Relaxed structures from a DFT study of Pt on Si's site near the interface of pseudomorphic Si0.75Ge0.25 on Si(001)

They can include metastable forms and reference structures, such as a clean host or a free molecule. Learned potentials proposed many of the starting structures, and made any amorphous part.

A periodic cell (Ge30PtSi209, charge -3, net moment 1 μB), relaxed in r2SCAN:
240
Lattice="12.174 0 0 0 12.174 0 0 0 32.9198" pbc="T T T"
Si 7.916 0.6 0.691
Si 11.564 1.857 0.696
Si 3.04 3.033 0.716
Si 6.681 4.288 0.692
Ge 10.344 5.478 0.718
Si 1.829 6.686 0.712
Si 5.471 7.927 0.711
Ge 9.121 9.137 0.716
Ge 0.629 10.309 0.694
Si 4.27 11.566 0.719
Ge 0.011 0.027 2.092
Si 3.659 1.216 2.085
Ge 7.309 2.445 2.086
Si 10.967 3.636 2.11
Si 2.404 4.852 2.065
Si 6.104 6.109 2.059
Si 9.747 7.313 2.126
Si 1.229 8.48 2.114
Si 4.855 9.74 2.092
Si 8.471 10.98 2.094
Ge 4.245 5.503 3.442
Si 7.907 6.716 3.443
Si 1.862 0.616 3.472
Si 5.467 1.802 3.466
Si 9.161 3.036 3.482
Si 0.599 4.282 3.463
Si 11.576 7.901 3.482
Si 3.037 9.141 3.472
Si 6.669 10.358 3.466
Ge 10.304 11.573 3.504
Si 6.083 0.008 4.846
Si 3.607 7.325 4.847
Si 7.292 8.523 4.795
Si 10.969 9.715 4.837
Si 2.461 10.979 4.83
Si 9.716 1.25 4.898
Ge 1.203 2.441 4.872
Ge 4.864 3.632 4.881
Ge 8.526 4.884 4.859
Si 12.172 6.083 4.861
Si 7.883 0.647 6.229
Si 1.815 6.694 6.231
Ge 5.476 7.894 6.211
Ge 9.129 9.089 6.213
Ge 0.615 10.376 6.232
Si 4.254 11.624 6.209
Si 11.529 1.835 6.276
Si 3.021 3.06 6.287
Si 6.699 4.262 6.27
Si 10.375 5.475 6.259
Si 3.642 1.237 7.621
Si 7.295 2.447 7.624
Si 10.951 3.661 7.644
Si 2.421 4.889 7.628
Si 6.074 6.064 7.631
Si 9.713 7.257 7.63
Si 1.202 8.507 7.593
Ge 4.874 9.794 7.608
Ge 8.53 10.985 7.626
Si 12.166 0.038 7.651
Si 1.824 0.643 8.999
Si 5.46 1.871 8.977
Si 9.117 3.043 8.999
Si 0.606 4.28 9.006
Si 4.253 5.463 8.991
Si 7.894 6.659 8.986
Ge 11.546 7.926 9.013
Ge 2.997 9.156 9.011
Si 6.701 10.366 9.012
Si 10.368 11.588 9.033
Ge 6.089 0.045 10.373
Si 9.721 1.228 10.373
Si 1.244 2.47 10.367
Si 4.858 3.664 10.38
Si 8.48 4.852 10.363
Si 0.017 6.086 10.395
Ge 3.648 7.28 10.42
Ge 7.302 8.512 10.39
Si 10.942 9.773 10.422
Si 2.366 10.999 10.385
Ge 10.311 5.521 11.747
Si 7.921 0.652 11.773
Ge 11.58 1.818 11.754
Si 3.04 3.078 11.76
Si 6.678 4.268 11.759
Si 1.797 6.689 11.806
Si 5.485 7.887 11.81
Si 9.126 9.172 11.79
Si 0.597 10.354 11.781
Ge 4.207 11.59 11.778
Si 3.598 1.267 13.147
Si 7.308 2.466 13.136
Si 1.225 8.536 13.142
Si 8.484 10.999 13.128
Ge 10.956 3.679 13.196
Si 2.441 4.88 13.161
Si 6.089 6.069 13.165
Si 9.699 7.35 13.158
Ge 4.853 9.719 13.204
Si 12.17 12.155 13.164
Si 1.822 0.591 14.515
Ge 5.464 1.831 14.537
Si 9.082 3.092 14.545
Si 0.646 4.295 14.549
Si 4.26 5.487 14.536
Si 7.9 6.715 14.534
Ge 11.546 7.965 14.541
Si 10.3 11.593 14.472
Si 2.997 9.113 14.583
Si 6.715 10.366 14.557
Ge 9.703 1.237 15.909
Ge 1.221 2.433 15.921
Si 4.865 3.685 15.93
Si 8.518 4.909 15.92
Si 3.639 7.289 15.931
Si 7.306 8.532 15.915
Si 10.89 9.836 15.872
Si 2.37 10.953 15.912
Si 6.051 12.144 15.942
Ge 0.065 6.122 15.989
Si 0.508 10.375 17.229
Si 7.867 0.596 17.303
Si 11.539 1.865 17.317
Si 3.077 3.039 17.31
Si 6.698 4.279 17.282
Si 10.333 5.512 17.304
Si 5.478 7.915 17.268
Si 9.13 9.147 17.273
Si 4.214 11.512 17.285
Si 1.892 6.773 17.414
Si 12.153 0.012 18.61
Si 3.657 1.185 18.641
Si 7.296 2.441 18.644
Si 6.09 6.096 18.647
Pt 1.24 8.646 18.601
Si 10.946 3.691 18.657
Si 2.455 4.869 18.652
Si 9.775 7.348 18.663
Si 4.84 9.697 18.667
Si 8.512 10.954 18.654
Si 1.82 0.565 19.986
Si 5.479 1.807 20.006
Si 9.13 3.042 20.007
Si 0.62 4.268 20.01
Si 4.279 5.463 20.022
Si 7.928 6.708 19.997
Si 11.66 7.949 19.955
Si 3.033 8.995 20.015
Si 6.689 10.328 20.003
Si 10.357 11.557 19.997
Si 1.223 2.41 21.344
Si 0.005 6.114 21.345
Si 10.967 9.717 21.346
Si 2.444 10.887 21.326
Si 9.74 1.204 21.358
Si 4.884 3.634 21.369
Si 8.531 4.875 21.362
Si 3.709 7.275 21.417
Si 7.312 8.514 21.376
Si 6.09 12.154 21.365
Si 7.918 0.593 22.724
Si 11.572 1.815 22.717
Si 3.044 3.03 22.717
Si 6.711 4.25 22.728
Si 10.368 5.472 22.718
Si 1.838 6.682 22.721
Si 9.144 9.126 22.723
Si 0.616 10.335 22.707
Si 4.252 11.545 22.711
Si 5.518 7.888 22.766
Si 3.66 1.202 24.074
Si 7.315 2.421 24.086
Si 10.963 3.64 24.082
Si 2.437 4.857 24.082
Si 6.118 6.064 24.112
Si 9.75 7.294 24.082
Si 1.227 8.512 24.077
Si 4.879 9.731 24.085
Si 8.527 10.945 24.088
Si 0.009 12.158 24.075
Si 1.832 0.601 25.438
Si 5.482 1.817 25.441
Si 9.142 3.027 25.447
Si 0.615 4.25 25.447
Si 4.268 5.465 25.444
Si 11.576 7.904 25.443
Si 3.05 9.124 25.441
Si 6.7 10.343 25.45
Si 10.358 11.556 25.444
Si 7.94 6.679 25.462
Si 9.746 1.205 26.811
Si 1.225 2.425 26.806
Si 4.875 3.641 26.808
Si 8.539 4.85 26.817
Si 0.006 6.078 26.807
Si 3.658 7.296 26.801
Si 7.314 8.512 26.807
Si 10.964 9.729 26.805
Si 2.441 10.951 26.803
Si 6.09 12.168 26.809
Si 7.915 0.602 28.17
Si 11.574 1.822 28.17
Si 3.05 3.038 28.17
Si 6.701 4.251 28.169
Si 10.359 5.465 28.175
Si 1.834 6.692 28.165
Si 5.485 7.904 28.162
Si 9.137 9.127 28.169
Si 0.616 10.344 28.165
Si 4.262 11.563 28.17
Si 3.656 1.215 29.535
Si 7.304 2.425 29.535
Si 10.966 3.644 29.542
Si 2.441 4.867 29.528
Si 6.086 6.077 29.526
Si 9.739 7.295 29.526
Si 1.226 8.519 29.528
Si 4.875 9.73 29.521
Si 8.525 10.952 29.534
Si 0.009 12.169 29.53
Si 1.831 0.607 30.896
Si 5.478 1.824 30.904
Si 9.129 3.038 30.895
Si 0.622 4.261 30.896
Si 4.261 5.477 30.898
Si 7.907 6.694 30.885
Si 11.568 7.905 30.879
Si 3.056 9.123 30.89
Si 6.694 10.346 30.889
Si 10.354 11.571 30.888
Si 8.497 4.865 32.239
Si 0.021 6.095 32.247
Si 7.276 8.513 32.244
Si 10.955 9.732 32.221
Si 2.475 10.957 32.243
Si 9.744 1.216 32.261
Si 1.223 2.434 32.26
Si 4.859 3.65 32.266
Si 3.652 7.301 32.268
Si 6.088 12.167 32.261

A periodic cell (Ge30PtSi209, charge -3, net moment 1 μB), relaxed in r2SCAN:
240
Lattice="12.174 0 0 0 12.174 0 0 0 32.9198" pbc="T T T"
Si 7.914 0.595 0.691
Si 11.561 1.852 0.698
Si 3.038 3.028 0.717
Si 6.678 4.284 0.694
Ge 10.341 5.474 0.717
Si 1.827 6.682 0.714
Si 5.468 7.922 0.711
Ge 9.119 9.131 0.716
Ge 0.626 10.305 0.695
Si 4.267 11.561 0.72
Ge 0.013 0.023 2.093
Si 3.661 1.212 2.086
Ge 7.311 2.441 2.087
Si 10.967 3.633 2.109
Si 2.407 4.848 2.066
Si 6.106 6.106 2.06
Si 9.749 7.309 2.125
Si 1.23 8.477 2.114
Si 4.857 9.735 2.093
Si 8.473 10.976 2.092
Ge 4.249 5.497 3.444
Si 7.91 6.712 3.442
Si 1.865 0.609 3.471
Si 5.47 1.797 3.465
Si 9.164 3.031 3.481
Si 0.602 4.277 3.462
Si 11.58 7.895 3.482
Si 3.04 9.136 3.472
Si 6.672 10.353 3.466
Ge 10.306 11.568 3.503
Si 6.09 0.004 4.844
Si 3.614 7.321 4.848
Si 7.299 8.52 4.796
Si 10.975 9.71 4.835
Si 2.467 10.974 4.83
Si 9.723 1.246 4.896
Ge 1.211 2.436 4.868
Ge 4.872 3.627 4.881
Ge 8.534 4.881 4.857
Si 0.006 6.079 4.861
Si 7.89 0.642 6.227
Si 1.824 6.688 6.231
Ge 5.484 7.891 6.211
Ge 9.138 9.084 6.212
Ge 0.622 10.369 6.231
Si 4.263 11.618 6.207
Si 11.539 1.827 6.272
Si 3.029 3.054 6.285
Si 6.709 4.257 6.268
Si 10.384 5.469 6.256
Si 0.002 0.031 7.649
Si 3.653 1.232 7.618
Si 7.307 2.444 7.622
Si 10.967 3.654 7.637
Si 2.434 4.883 7.627
Si 6.087 6.06 7.628
Si 9.727 7.252 7.627
Si 1.213 8.502 7.593
Ge 4.885 9.79 7.609
Ge 8.543 10.983 7.623
Si 1.836 0.635 8.995
Si 5.472 1.867 8.973
Si 9.138 3.032 8.991
Si 0.619 4.274 9.003
Si 4.268 5.457 8.989
Si 7.91 6.653 8.982
Ge 11.559 7.92 9.013
Ge 3.009 9.15 9.011
Si 6.715 10.364 9.009
Si 10.38 11.583 9.034
Ge 6.108 0.045 10.37
Si 9.739 1.225 10.376
Si 1.258 2.462 10.36
Si 4.875 3.659 10.379
Si 8.507 4.841 10.351
Si 0.033 6.08 10.393
Ge 3.664 7.274 10.417
Ge 7.32 8.509 10.384
Si 10.957 9.768 10.42
Si 2.382 10.994 10.384
Si 6.712 4.252 11.742
Ge 10.328 5.514 11.746
Si 7.939 0.648 11.777
Ge 11.599 1.817 11.755
Si 3.053 3.07 11.753
Si 1.814 6.682 11.803
Si 5.506 7.879 11.802
Si 9.141 9.167 11.788
Si 0.611 10.351 11.779
Ge 4.227 11.588 11.771
Si 3.614 1.262 13.143
Si 7.329 2.462 13.143
Si 6.133 6.053 13.136
Si 1.243 8.532 13.136
Si 8.504 10.994 13.129
Ge 10.978 3.679 13.204
Si 2.457 4.868 13.155
Si 9.717 7.346 13.153
Ge 4.877 9.716 13.191
Si 0.013 12.153 13.164
Si 1.841 0.587 14.513
Ge 5.48 1.822 14.539
Si 4.313 5.454 14.486
Si 7.922 6.71 14.532
Ge 11.561 7.965 14.533
Si 10.319 11.592 14.476
Si 9.103 3.094 14.556
Si 0.664 4.301 14.564
Si 3.024 9.107 14.564
Si 6.733 10.358 14.555
Si 3.717 7.257 15.849
Ge 9.717 1.233 15.915
Ge 1.235 2.426 15.924
Si 4.884 3.678 15.927
Si 8.549 4.918 15.932
Si 7.332 8.528 15.915
Si 10.912 9.833 15.875
Si 2.378 10.938 15.9
Si 6.061 12.132 15.943
Ge 0.102 6.147 15.997
Si 0.546 10.307 17.23
Si 7.872 0.589 17.304
Si 11.557 1.841 17.327
Si 3.085 3.046 17.313
Si 6.716 4.28 17.283
Si 10.368 5.53 17.32
Si 2.01 6.822 17.338
Si 5.497 7.905 17.253
Si 9.151 9.144 17.276
Si 4.215 11.501 17.279
Si 3.651 1.179 18.635
Si 7.299 2.437 18.645
Si 2.468 4.904 18.63
Si 6.101 6.095 18.65
Pt 1.168 8.544 18.612
Si 12.154 12.134 18.606
Si 10.958 3.684 18.657
Si 9.801 7.367 18.69
Si 4.802 9.666 18.658
Si 8.499 10.941 18.656
Si 1.806 0.561 19.983
Si 5.472 1.802 20.001
Si 9.13 3.046 20.007
Si 0.625 4.304 19.999
Si 4.282 5.462 20.021
Si 7.937 6.71 20
Si 2.967 8.942 19.985
Si 6.658 10.314 19.994
Si 10.34 11.548 20.005
Si 11.622 8.027 20.071
Si 1.212 2.426 21.329
Si 2.408 10.86 21.308
Si 9.729 1.205 21.357
Si 4.876 3.629 21.367
Si 8.524 4.874 21.366
Si 12.157 6.13 21.368
Si 3.688 7.266 21.418
Si 7.292 8.511 21.379
Si 10.887 9.745 21.428
Si 6.073 12.144 21.358
Si 7.9 0.59 22.722
Si 11.563 1.82 22.711
Si 3.032 3.026 22.713
Si 6.7 4.248 22.728
Si 10.354 5.465 22.731
Si 1.823 6.676 22.733
Si 0.59 10.338 22.721
Si 4.225 11.527 22.692
Si 5.497 7.884 22.764
Si 9.082 9.139 22.774
Si 3.639 1.19 24.065
Si 7.3 2.417 24.085
Si 10.945 3.634 24.09
Si 2.426 4.85 24.086
Si 6.102 6.062 24.111
Si 9.728 7.291 24.091
Si 1.21 8.511 24.084
Si 4.861 9.729 24.085
Si 8.486 10.959 24.12
Si 12.171 12.167 24.08
Si 1.819 0.603 25.444
Si 5.463 1.809 25.435
Si 0.601 4.245 25.449
Si 4.255 5.461 25.447
Si 11.559 7.902 25.446
Si 3.034 9.122 25.445
Si 10.342 11.559 25.448
Si 9.126 3.019 25.453
Si 7.922 6.672 25.469
Si 6.666 10.349 25.469
Si 9.733 1.202 26.82
Si 1.213 2.425 26.812
Si 4.863 3.635 26.804
Si 8.524 4.844 26.822
Si 12.168 6.075 26.808
Si 3.646 7.294 26.802
Si 7.298 8.51 26.81
Si 10.95 9.73 26.806
Si 2.428 10.95 26.806
Si 6.065 12.171 26.823
Si 7.901 0.597 28.175
Si 11.563 1.819 28.176
Si 3.041 3.036 28.172
Si 6.688 4.242 28.171
Si 10.348 5.46 28.176
Si 1.823 6.689 28.166
Si 5.471 7.899 28.166
Si 9.124 9.125 28.17
Si 0.604 10.341 28.167
Si 4.243 11.563 28.181
Si 3.643 1.215 29.543
Si 7.295 2.422 29.539
Si 10.958 3.643 29.546
Si 2.434 4.866 29.53
Si 6.075 6.072 29.528
Si 9.73 7.292 29.525
Si 1.217 8.517 29.529
Si 4.866 9.727 29.524
Si 8.514 10.949 29.536
Si 0 12.167 29.532
Si 1.821 0.604 30.902
Si 5.471 1.82 30.907
Si 9.122 3.034 30.897
Si 0.616 4.258 30.898
Si 4.254 5.473 30.901
Si 7.899 6.689 30.884
Si 11.56 7.902 30.879
Si 3.048 9.119 30.892
Si 6.686 10.341 30.892
Si 10.346 11.567 30.889
Si 8.492 4.862 32.241
Si 0.018 6.092 32.248
Si 7.272 8.508 32.244
Si 10.951 9.729 32.221
Si 2.47 10.954 32.245
Si 9.741 1.213 32.263
Si 1.218 2.433 32.263
Si 4.855 3.648 32.269
Si 3.648 7.299 32.27
Si 6.084 12.164 32.263

A periodic cell (Ge30PtSi209, charge -2), relaxed in r2SCAN:
240
Lattice="12.174 0 0 0 12.174 0 0 0 32.9198" pbc="T T T"
Si 7.912 0.6 0.692
Si 11.559 1.855 0.699
Si 3.036 3.032 0.718
Si 6.677 4.288 0.695
Ge 10.34 5.477 0.716
Si 1.826 6.686 0.713
Si 5.467 7.925 0.71
Ge 9.117 9.135 0.716
Ge 0.624 10.309 0.695
Si 4.266 11.565 0.72
Ge 0.012 0.027 2.092
Si 3.66 1.216 2.086
Ge 7.31 2.446 2.087
Si 10.966 3.638 2.109
Si 2.407 4.853 2.067
Si 6.104 6.111 2.061
Si 9.75 7.312 2.123
Si 1.23 8.482 2.113
Si 4.857 9.74 2.091
Si 8.472 10.98 2.091
Ge 4.249 5.501 3.445
Si 7.911 6.716 3.442
Si 1.864 0.612 3.471
Si 5.471 1.8 3.466
Si 9.162 3.035 3.481
Si 0.601 4.28 3.462
Si 11.58 7.899 3.48
Si 3.04 9.139 3.471
Si 6.671 10.357 3.465
Ge 10.306 11.571 3.502
Si 6.09 0.007 4.845
Si 3.616 7.325 4.848
Si 7.3 8.524 4.797
Si 10.975 9.714 4.835
Si 2.468 10.977 4.831
Si 9.723 1.249 4.897
Ge 1.212 2.44 4.867
Ge 4.872 3.63 4.882
Ge 8.535 4.885 4.858
Si 0.008 6.083 4.861
Si 7.891 0.646 6.228
Si 1.826 6.691 6.231
Ge 5.485 7.894 6.211
Ge 9.138 9.088 6.211
Ge 0.622 10.372 6.229
Si 4.263 11.621 6.207
Si 11.541 1.83 6.27
Si 3.03 3.057 6.283
Si 6.71 4.26 6.267
Si 10.386 5.472 6.255
Si 0.004 0.034 7.648
Si 3.654 1.235 7.618
Si 7.309 2.447 7.623
Si 10.969 3.656 7.636
Si 2.436 4.886 7.627
Si 6.088 6.063 7.628
Si 9.729 7.256 7.625
Si 1.214 8.506 7.592
Ge 4.887 9.794 7.609
Ge 8.544 10.986 7.622
Si 1.837 0.637 8.995
Si 5.473 1.869 8.974
Si 9.14 3.035 8.992
Si 0.621 4.276 9.004
Si 4.27 5.459 8.99
Si 7.912 6.657 8.981
Ge 11.56 7.923 9.012
Ge 3.011 9.153 9.01
Si 6.717 10.366 9.009
Si 10.383 11.586 9.034
Si 8.51 4.845 10.349
Ge 6.112 0.047 10.37
Si 9.742 1.227 10.377
Si 1.26 2.463 10.36
Si 4.877 3.661 10.381
Si 0.035 6.083 10.393
Ge 3.667 7.277 10.417
Ge 7.324 8.513 10.383
Si 10.96 9.772 10.419
Si 2.385 10.997 10.383
Si 6.716 4.254 11.739
Ge 10.331 5.518 11.746
Si 7.943 0.649 11.778
Ge 11.601 1.819 11.756
Si 3.054 3.071 11.754
Si 1.816 6.684 11.802
Si 5.509 7.882 11.8
Si 9.144 9.17 11.788
Si 0.614 10.354 11.778
Ge 4.23 11.59 11.768
Si 3.617 1.261 13.143
Si 7.332 2.465 13.142
Si 6.137 6.056 13.133
Si 1.245 8.535 13.136
Si 8.511 10.995 13.133
Ge 10.98 3.683 13.203
Si 2.459 4.871 13.155
Si 9.72 7.349 13.153
Ge 4.88 9.72 13.19
Si 0.016 12.154 13.165
Si 1.842 0.587 14.515
Ge 5.482 1.825 14.536
Si 4.317 5.455 14.482
Si 7.924 6.713 14.531
Ge 11.564 7.967 14.534
Si 10.326 11.592 14.483
Si 9.105 3.096 14.555
Si 0.666 4.303 14.565
Si 3.027 9.11 14.563
Si 6.735 10.362 14.555
Si 3.725 7.259 15.842
Ge 9.719 1.236 15.916
Ge 1.236 2.428 15.924
Si 4.887 3.681 15.925
Si 8.55 4.92 15.93
Si 7.334 8.532 15.912
Si 10.921 9.829 15.885
Si 2.383 10.939 15.904
Si 6.065 12.138 15.94
Ge 0.101 6.149 15.997
Si 0.557 10.311 17.246
Si 7.873 0.595 17.304
Si 11.558 1.843 17.325
Si 3.088 3.048 17.309
Si 6.717 4.284 17.282
Si 10.368 5.531 17.32
Si 2.02 6.813 17.329
Si 5.5 7.908 17.251
Si 9.149 9.147 17.277
Si 4.22 11.51 17.277
Si 3.651 1.184 18.635
Si 7.297 2.442 18.645
Si 2.468 4.903 18.63
Si 6.099 6.098 18.648
Pt 1.156 8.52 18.612
Si 12.152 12.142 18.612
Si 10.956 3.685 18.658
Si 9.792 7.366 18.688
Si 4.805 9.674 18.652
Si 8.497 10.946 18.655
Si 1.804 0.572 19.984
Si 5.471 1.809 20.002
Si 9.127 3.051 20.008
Si 0.622 4.311 19.998
Si 4.279 5.466 20.019
Si 7.931 6.713 20.001
Si 2.962 8.958 19.969
Si 6.655 10.319 19.994
Si 10.334 11.556 20.007
Si 11.601 8.032 20.076
Si 1.209 2.434 21.331
Si 2.401 10.869 21.304
Si 9.723 1.212 21.359
Si 4.872 3.636 21.367
Si 8.52 4.879 21.367
Si 12.153 6.136 21.366
Si 3.675 7.273 21.407
Si 7.286 8.516 21.379
Si 10.877 9.755 21.432
Si 6.069 12.15 21.358
Si 7.895 0.596 22.724
Si 11.559 1.826 22.711
Si 3.029 3.033 22.714
Si 6.695 4.255 22.728
Si 10.349 5.473 22.733
Si 1.817 6.683 22.731
Si 0.585 10.343 22.721
Si 4.22 11.532 22.688
Si 5.486 7.89 22.758
Si 9.073 9.145 22.777
Si 12.166 -0.001 24.08
Si 3.635 1.195 24.064
Si 7.295 2.424 24.085
Si 10.942 3.64 24.09
Si 2.422 4.858 24.085
Si 6.095 6.07 24.109
Si 9.722 7.298 24.093
Si 1.204 8.518 24.084
Si 4.854 9.734 24.082
Si 8.481 10.965 24.122
Si 1.814 0.608 25.444
Si 5.458 1.813 25.435
Si 0.597 4.252 25.448
Si 4.25 5.468 25.446
Si 11.553 7.909 25.447
Si 3.029 9.128 25.444
Si 10.337 11.565 25.448
Si 9.122 3.025 25.451
Si 7.915 6.678 25.468
Si 6.659 10.354 25.468
Si 6.06 0.003 26.823
Si 9.729 1.209 26.82
Si 1.209 2.432 26.812
Si 4.859 3.641 26.803
Si 8.52 4.851 26.821
Si 12.164 6.082 26.808
Si 3.641 7.3 26.801
Si 7.292 8.517 26.81
Si 10.946 9.736 26.808
Si 2.424 10.956 26.806
Si 7.896 0.603 28.175
Si 11.559 1.825 28.176
Si 3.037 3.041 28.172
Si 6.683 4.248 28.17
Si 10.344 5.465 28.176
Si 1.818 6.695 28.166
Si 5.467 7.905 28.165
Si 9.119 9.13 28.169
Si 0.6 10.346 28.167
Si 4.239 11.568 28.181
Si 3.639 1.221 29.543
Si 7.292 2.428 29.538
Si 10.955 3.649 29.546
Si 2.431 4.872 29.53
Si 6.071 6.078 29.527
Si 9.727 7.298 29.524
Si 1.214 8.522 29.529
Si 4.863 9.732 29.524
Si 8.51 10.954 29.535
Si 12.171 12.172 29.532
Si 1.817 0.609 30.902
Si 5.467 1.825 30.907
Si 9.119 3.039 30.896
Si 0.614 4.262 30.898
Si 4.251 5.478 30.901
Si 7.896 6.694 30.882
Si 11.557 7.907 30.878
Si 3.046 9.124 30.892
Si 6.683 10.346 30.892
Si 10.343 11.571 30.888
Si 8.491 4.867 32.241
Si 0.016 6.098 32.248
Si 7.271 8.512 32.245
Si 10.949 9.735 32.223
Si 2.468 10.959 32.245
Si 9.739 1.218 32.263
Si 1.216 2.438 32.264
Si 4.853 3.653 32.269
Si 3.646 7.304 32.269
Si 6.082 12.169 32.263
